DFT results

Compound & Symmetry & Method & Remark & Heat of formation [eV per atom] \\
\hline
trigonal SrLuPt2Ga2 & P-3m1 & AM05 & - & -0.92 \\
rhombohedral Zn3Sn & R-3m & GAM & doubtful: it relaxed to a cell whose proportions differ from the given one's by over 8% & 0.12 \\
hexagonal LuAuSi & P63mc & AM05 & - & -0.81 \\
monoclinic MoWS2Se2 & Cm & rVV10 & - & -0.73 \\
Ta2NbN3 & P-62c & DFT (PBEsol) & - & -1.34 \\
Cu2As & Fm-3m & HSE06 hybrid DFT & - & -0.03 \\
orthorhombic GeTe2 & Pbcn & HSE06 hybrid DFT & - & 0.07 \\
Sr3Sc2O6 & I4/mmm & HSE06 hybrid DFT & - & -3.23 \\
triclinic In5GaAl2O12 & P1 & r2SCAN meta-GGA & - & -2.20 \\
monoclinic Cs3RbAu2P2 & Pm & HSE06 hybrid DFT & - & -0.48 \\
CuAl2-type Ta2Ni & I4/mcm & DFT (PBEsol) & - & -0.25 \\
monoclinic MgCdZn2Te3Se & Cm & DFT (PBEsol) & - & -0.55 \\